First-principles data

formula	space group	system	theory	remark	result
TaN	P-6m2	I trapped at a vacancy of N	r2SCAN+rVV10 on rescaled r2SCAN geometries	not checked against measurements; the small cell strains the interstitial, raising its energy; the small cell strains the trapped impurity, raising its energy	log10 of the vacancies per host atom needed to trap half of the I (100 °C) -114.8; log10 of the vacancies per host atom needed to trap half of the I (400 °C) -63.4; log10 of the vacancies per host atom needed to trap half of the I (800 °C) -39.6
bare (010) surface of NiSi (space group Pnma, b < a and b < c)	-	Ge atom (bonded to 4 Cl, and to Si of the surface) of intact adsorbed GeCl4, coverage 0.89 per nm²	r2SCAN ΔSCF on r2SCAN+rVV10 geometries	not checked against measurements; the thin slab distorts; the surface is metastable, as it has a lower form; partly dissociated, with a bond stretched by over 18%; a 3p hole stands in for the 3d one; at best metastable, as a reacted form is lower	core-level Ge 3d5/2 binding-energy shift (relative to Ge bonded to 4 Cl in gaseous GeCl4, after adding the adsorbate-free surface's work function) -4.26 eV; initial-state part of the Ge 3d5/2 shift (relative to Ge bonded to 4 Cl in gaseous GeCl4, after adding the adsorbate-free surface's work function) -1.21 eV; final-state (screening) part of the Ge 3d5/2 shift (relative to Ge bonded to 4 Cl in gaseous GeCl4, after adding the adsorbate-free surface's work function) -3.05 eV
rupture of the silicon–oxygen bond of the low-k organosilicate model compound Si(OSiH3)2(CH3)-OSiH3 by H3PO4 in an aqueous medium	-	3 further explicit waters, etchant at 1 mol/L, associative path	PBE0-D3(BJ)/SMD//B3LYP-D4	this method missed its lab check	Gibbs energy of the intermediate relative to the separated reactants (adduct, 25 °C) 77.1 kJ/mol
O absorbed interstitially just under the (0001) surface of Ti	-	1.9 O atoms/nm², most stable site up to 2.15 Å deep	rev-vdW-DF2	this method missed its lab check on pure metals; magnetic, but relaxed without spin	absorption energy (O taken from gaseous H2O minus H2, negative if exothermic) -2.95 eV; energy relative to O on the surface 0.71 eV
reaction Co(acac)2* → Co(CH3C(O)CHC(CH2)O)(acac)* + H* on Si-terminated CoSi2(111) precovered with 4.7 I per nm²	-	1.49 nm² cell, acac: acetylacetonate	optB88-vdW//rev-vdW-DF2	the same calculation in rev-vdW-DF2 missed its lab check on clean surfaces' barriers; the layer rearranges into a higher form than its reference, and a lower one may exist	activation barrier from the adsorbed reactant 0.76 eV; energy of the transition state relative to the gas-phase reactant -0.42 eV
amorphous phase of Si2N2O	-	reaction Si-N + H2S → Si-SH + H-N of one molecule with one Si-N bond, at one 1.69 Å bond picked as typical, with the attacked Si bonded to 3 N and 1 O, and the leaving N to 3 Si at angles of 121° and 139° to the bond	transition-state theory on r2SCAN+rVV10	not checked against measurements; a learned potential made the glass; other bonds change too; may be several orders of magnitude too high; the attacked bond doesn't fully break; no tunnelling or back reaction	log10 of the rate constant in s⁻¹ (once the molecule is beside the bond, 25 °C) 5.0; log10 of the rate per bond in s⁻¹ (in equilibrium with the gas at 1 bar, 25 °C) -53.8
N2O on clean In0.5Ga0.5As(110)	-	coverage 0.69 per nm², intact	HSE06-D3//r2SCAN+rVV10	the same calculation in r2SCAN+rVV10 missed its lab check; the alloy is an ordered stand-in	adsorption energy (negative if bound) -0.34 eV
diamond-cubic Ge	Fd-3m	vacancy of Ge next to a vacancy of Ge, net spin 2 μB at charge -2 and 1 μB at charge -3	DD-r2SCAN	the spin is unsure; a lower electronic state was found; less sure for a partly filled level	mass-weighted displacement ΔQ between the charge states (-2/-3) 2.00 amu^½ Å; largest displacement of an atom between the charge states (-2/-3) 0.08 Å